DFT results

When an In$_{Zr}$ center in zircon-type ZrSiO$_4$ is calculated with r²SCAN with HSE06 band edges + a polaron self-interaction correction (remark: this method missed its lab check on levels), the zero phonon line (electron capture at charge 0) is 5.56 eV, the relaxation energy (electron capture at charge 0) is 1.25 eV, the mean phonon energy (electron capture at charge 0) is 69 meV, the lower bound on the Huang Rhys factor (electron capture at charge 0) is 18.1, the classical barrier to nonradiative capture (electron capture at charge 0) is 3.70 eV and the emission width at 300 K (electron capture at charge 0) is 0.74 eV.
When a W$_{Ce}$ center in ceria (CeO$_2$) (#225) is calculated with r²SCAN with HSE06 band edges + a polaron self-interaction correction, the zero phonon line (hole capture at charge +1) is 3.15 eV, the relaxation energy (hole capture at charge +1) is 0.49 eV, the mean phonon energy (hole capture at charge +1) is 63 meV, the lower bound on the Huang Rhys factor (hole capture at charge +1) is 7.7, the classical barrier to nonradiative capture (hole capture at charge +1) is 3.59 eV and the emission width at 300 K (hole capture at charge +1) is 0.45 eV.
We ran HSE06 on a Si$_{i}$ center in B-Ta$_2$O$_5$ (remark: a lower state may be missing; this method missed its lab check on levels) and found that its zero phonon line (hole capture at charge +3) is 3.98 eV, its relaxation energy (hole capture at charge +3) is 1.01 eV, its mean phonon energy (hole capture at charge +3) is 81 meV, its lower bound on the Huang Rhys factor (hole capture at charge +3) is 12.5, its classical barrier to nonradiative capture (hole capture at charge +3) is 2.19 eV and its emission peak if radiative (hole capture at charge +3) is 2.97 eV.
When a Fe$_{Al}$ center in ordered Sc$_{0.125}$Al$_{0.875}$N (#8) (ordered-alloy cell, site 2a, N coordination number 4, mean interatomic distance to these N atoms 1.91 Å) is calculated with DD-RSH-CAM (remark: this method missed its lab check on levels), the zero phonon line (hole capture at charge -1) is 3.97 eV, the relaxation energy (hole capture at charge -1) is 0.82 eV, the mean phonon energy (hole capture at charge -1) is 78 meV, the lower bound on the Huang Rhys factor (hole capture at charge -1) is 10.6, the classical barrier to nonradiative capture (hole capture at charge -1) is 3.01 eV and the emission peak if radiative (hole capture at charge -1) is 3.14 eV.
When a Cr$_{Al}$ center in ordered Ga$_{0.125}$Al$_{0.875}$N (#8) (ordered alloy, Wyckoff position 4b, coordinated by 4 N at an average distance of 1.89 Å) is calculated with HSE06 (remark: this method missed its lab check on levels), the zero phonon line (electron capture at charge +1) is 2.83 eV, the relaxation energy (electron capture at charge +1) is 0.88 eV, the mean phonon energy (electron capture at charge +1) is 93 meV, the lower bound on the Huang Rhys factor (electron capture at charge +1) is 9.5, the classical barrier to nonradiative capture (electron capture at charge +1) is 1.09 eV and the emission peak if radiative (electron capture at charge +1) is 1.96 eV.
When a Sb$_{In}$ center in ordered In$_{0.75}$Al$_{0.25}$As (#215) (ordered alloy) is calculated with r²SCAN+rVV10 with HSE06 band edges, the zero phonon line (hole capture at charge +1) is 0.61 eV, the relaxation energy (hole capture at charge +1) is 0.16 eV, the mean phonon energy (hole capture at charge +1) is 26 meV, the lower bound on the Huang Rhys factor (hole capture at charge +1) is 6.1, the classical barrier to nonradiative capture (hole capture at charge +1) is 0.32 eV and the emission width at 300 K (hole capture at charge +1) is 0.22 eV.
We ran HSE06 on a Ru$_{i}$ center in cubic In$_2$O$_3$ (remark: a lower state may be missing; this method missed its lab check on levels) and found that its zero phonon line (hole capture at charge +2) is 1.55 eV, its relaxation energy (hole capture at charge +2) is 1.01 eV, its mean phonon energy (hole capture at charge +2) is 55 meV, its lower bound on the Huang Rhys factor (hole capture at charge +2) is 18.2 and its classical barrier to nonradiative capture (hole capture at charge +2) is 0.07 eV.
We ran HSE06 on an Y$_{Si}$ center in β-Si$_3$N$_4$ (remark: not checked against measurements) and found that its zero phonon line (electron capture at charge 0) is 5.01 eV, its relaxation energy (electron capture at charge 0) is 2.03 eV, its emission peak if radiative (electron capture at charge 0) is 2.98 eV and its emission width at 300 K (electron capture at charge 0) is 0.92 eV.
When a Ce$_{La}$ center in hexagonal La$_2$O$_3$ (#164) is calculated with HSE06 (remark: not checked against measurements), the zero phonon line (hole capture at charge 0) is 2.76 eV, the relaxation energy (hole capture at charge 0) is 1.30 eV, the mean phonon energy (hole capture at charge 0) is 55 meV, the lower bound on the Huang Rhys factor (hole capture at charge 0) is 23.5, the classical barrier to nonradiative capture (hole capture at charge 0) is 0.41 eV and the emission peak if radiative (hole capture at charge 0) is 1.46 eV.
When a Co$_{i}$ center in polar orthorhombic ZrO$_2$ is calculated with DD-RSH-CAM (remark: a lower state may be missing; this method missed its lab check on levels), the zero phonon line (hole capture at charge +1) is 4.48 eV, the relaxation energy (hole capture at charge +1) is 1.12 eV, the mean phonon energy (hole capture at charge +1) is 65 meV, the lower bound on the Huang Rhys factor (hole capture at charge +1) is 17.2, the classical barrier to nonradiative capture (hole capture at charge +1) is 2.50 eV and the emission peak if radiative (hole capture at charge +1) is 3.35 eV.
We ran HSE06 on Fe on Ga's site in zinc-blende GaP (F-43m) (remark: this method missed its lab check on levels) and found that its zero phonon line (electron capture at charge 0) is 1.58 eV, its relaxation energy (electron capture at charge 0) is 0.11 eV, its emission peak if radiative (electron capture at charge 0) is 1.46 eV and its emission width at 300 K (electron capture at charge 0) is 0.18 eV.
We ran HSE06 on a Se$_{O}$ center in alpha-quartz SiO$_2$ (#154) and found that its zero phonon line (electron capture at charge +1) is 5.71 eV, its relaxation energy (electron capture at charge +1) is 1.01 eV, its mean phonon energy (electron capture at charge +1) is 87 meV, its lower bound on the Huang Rhys factor (electron capture at charge +1) is 11.6, its classical barrier to nonradiative capture (electron capture at charge +1) is 5.45 eV and its emission peak if radiative (electron capture at charge +1) is 4.69 eV.